Calculated properties

At the TASK level, an O vacancy with added S near the interface of amorphous HfO2 on amorphous In2O3 (5.4 Å into the amorphous HfO2 from interface 1) (remark: one site in one model; a metastable level in HSE06; the defect moves or rebonds away from this site; includes a wider rearrangement of the stack; an unsure charge correction; its depth differs with its charge; the same calculation in HSE06 missed its lab check) shows an E<sub>t</sub> − E<sub>v</sub> (+4/+3), a-In<sub>2</sub>O<sub>3</sub> of 1.67 eV.
At the LAK on r2SCAN geometries level, an O atom (bonded to 2 In, 1 Ga and 1 Zn; 2.83 Å from the defect) at an O vacancy holding one H (charge +1; as H on metal; the missing O was bonded to 3 In; nearest metals In at 2.1 Å, In at 2.2 Å, In at 2.6 Å, Ga at 2.7 Å and Ga at 3.2 Å) in amorphous In-Ga-Zn oxide (In:Ga:Zn = 2:1:3) (remark: such values missed their lab check; a learned potential made the glass; the sign means little, as η is near 1) shows a ¹⁷O quadrupolar coupling constant C_Q of 1.47 MHz.